With r²SCAN with spin–orbit coupling, we obtain for C12H11N3O5 [P21] a VB spin splitting of 0.00 meV and a magnitude of the conduction-band spin splitting of 0.00 meV. Calculations on Ga2SrAs2 [P2/m] with r²SCAN with spin–orbit coupling yield a VB spin splitting of 0.00 meV, a valence-band spin-splitting strength α_v of 0.00 eV Å, a magnitude of the conduction-band spin splitting of 0.00 meV and a conduction-band spin-splitting constant α of 0.00 eV Å. Calculations on NbNa2Se3 [P-1] with r²SCAN with spin–orbit coupling yield a VB spin splitting of 0.00 meV, a valence-band spin-splitting strength α_v of 0.00 eV Å, a magnitude of the conduction-band spin splitting of 0.00 meV and a conduction-band spin-splitting constant α of 0.00 eV Å. With r²SCAN with spin–orbit coupling, we obtain for Cd2RbF5 [Immm] a VB spin splitting of 0.00 meV, a valence-band spin-splitting strength α_v of 0.00 eV Å, a magnitude of the conduction-band spin splitting of 0.00 meV and a conduction-band spin-splitting constant α of 0.00 eV Å. Calculations on Rb2AcSbTe4 [P2/m] with r²SCAN with spin–orbit coupling yield a VB spin splitting of 0.00 meV, a valence-band spin-splitting strength α_v of 0.00 eV Å, a magnitude of the conduction-band spin splitting of 0.00 meV and a conduction-band spin-splitting constant α of 0.00 eV Å. Calculations on AgLiF6 [R-3] with r²SCAN with spin–orbit coupling yield a VB spin splitting of 0.00 meV, a valence-band spin-splitting strength α_v of 0.00 eV Å, a magnitude of the conduction-band spin splitting of 0.00 meV and a conduction-band spin-splitting constant α of 0.00 eV Å. With r²SCAN with spin–orbit coupling, we obtain for GaSiF5 [Immm] a VB spin splitting of 0.00 meV, a valence-band spin-splitting strength α_v of 0.00 eV Å, a magnitude of the conduction-band spin splitting of 0.00 meV and a conduction-band spin-splitting constant α of 0.00 eV Å. Calculations on ZnGeF6 [Fm-3m] with r²SCAN with spin–orbit coupling yield a VB spin splitting of 0.00 meV, a valence-band spin-splitting strength α_v of 0.00 eV Å, a magnitude of the conduction-band spin splitting of 0.00 meV and a conduction-band spin-splitting constant α of 0.00 eV Å. Calculations on K2UO2S2 [C2/m] with r²SCAN with spin–orbit coupling yield a VB spin splitting of 0.00 meV, a valence-band spin-splitting strength α_v of 0.00 eV Å, a magnitude of the conduction-band spin splitting of 0.00 meV and a conduction-band spin-splitting constant α of 0.00 eV Å. Calculations on Ag3KRb2P2 [R-3m] with r²SCAN with spin–orbit coupling yield a VB spin splitting of 0.00 meV, a valence-band spin-splitting strength α_v of 0.00 eV Å, a magnitude of the conduction-band spin splitting of 0.00 meV and a conduction-band spin-splitting constant α of 0.00 eV Å. Calculations on RaCu2O4 [I41/a] with r²SCAN with spin–orbit coupling yield a VB spin splitting of 0.00 meV, a valence-band spin-splitting strength α_v of 0.00 eV Å, a magnitude of the conduction-band spin splitting of 0.00 meV and a conduction-band spin-splitting constant α of 0.00 eV Å. With r²SCAN with spin–orbit coupling, we obtain for RbSb2(PO4)(SO4)2 [P-1] a VB spin splitting of 0.00 meV, a valence-band spin-splitting strength α_v of 0.00 eV Å, a magnitude of the conduction-band spin splitting of 0.00 meV and a conduction-band spin-splitting constant α of 0.00 eV Å. Calculations on Sr5Se7 [P-1] with r²SCAN with spin–orbit coupling yield a VB spin splitting of 0.00 meV, a valence-band spin-splitting strength α_v of 0.00 eV Å, a magnitude of the conduction-band spin splitting of 0.00 meV and a conduction-band spin-splitting constant α of 0.00 eV Å. With r²SCAN with spin–orbit coupling, we obtain for C6H4F2O [P212121] a VB spin splitting of 0.00 meV and a magnitude of the conduction-band spin splitting of 0.00 meV. With r²SCAN with spin–orbit coupling, we obtain for Ag2CdSnSe2S2 [Fmm2] a VB spin splitting of 3 meV, a valence-band spin-splitting strength α_v of 0.11 eV Å, a magnitude of the conduction-band spin splitting of 6 meV and a conduction-band spin-splitting constant α of 0.53 eV Å. Calculations on NbSr2TlO6 [P21/c] with r²SCAN with spin–orbit coupling yield a VB spin splitting of 0.00 meV, a valence-band spin-splitting strength α_v of 0.00 eV Å, a magnitude of the conduction-band spin splitting of 0.00 meV and a conduction-band spin-splitting constant α of 0.00 eV Å. With r²SCAN with spin–orbit coupling, we obtain for LaBaON [Pmc21] a VB spin splitting of 11 meV, a valence-band spin-splitting strength α_v of 0.08 eV Å and a magnitude of the conduction-band spin splitting of 0.00 meV. With r²SCAN with spin–orbit coupling, we obtain for Ga2TeS2 [Cc] a VB spin splitting of 62 meV, a valence-band spin-splitting strength α_v of 0.64 eV Å, a magnitude of the conduction-band spin splitting of 10 meV and a conduction-band spin-splitting constant α of 0.27 eV Å. With r²SCAN with spin–orbit coupling, we obtain for Cu2CdGeTeS3 [Cm] a VB spin splitting of 8 meV, a valence-band spin-splitting strength α_v of 0.48 eV Å, a magnitude of the conduction-band spin splitting of 8 meV and a conduction-band spin-splitting constant α of 0.49 eV Å. Calculations on K2As2Se3S [P1] with r²SCAN with spin–orbit coupling yield a VB spin splitting of 49 meV and a magnitude of the conduction-band spin splitting of 13 meV. With r²SCAN with spin–orbit coupling, we obtain for C12H14N4O2 [P21/c] a VB spin splitting of 0.00 meV, a valence-band spin-splitting strength α_v of 0.00 eV Å, a magnitude of the conduction-band spin splitting of 0.00 meV and a conduction-band spin-splitting constant α of 0.00 eV Å. Calculations on ScHBr2 [P63/mmc] with r²SCAN with spin–orbit coupling yield a VB spin splitting of 0.00 meV, a valence-band spin-splitting strength α_v of 0.00 eV Å, a magnitude of the conduction-band spin splitting of 0.00 meV and a conduction-band spin-splitting constant α of 0.00 eV Å. Calculations on HfRb2Br4Cl2 [C2/m] with r²SCAN with spin–orbit coupling yield a VB spin splitting of 0.00 meV, a valence-band spin-splitting strength α_v of 0.00 eV Å, a conduction-band split-off energy of 0.29 eV, a magnitude of the conduction-band spin splitting of 0.00 meV and a conduction-band spin-splitting constant α of 0.00 eV Å. Calculations on C2H4N2O4 [P-1] with r²SCAN with spin–orbit coupling yield a VB spin splitting of 0.00 meV, a valence-band spin-splitting strength α_v of 0.00 eV Å, a magnitude of the conduction-band spin splitting of 0.00 meV and a conduction-band spin-splitting constant α of 0.00 eV Å.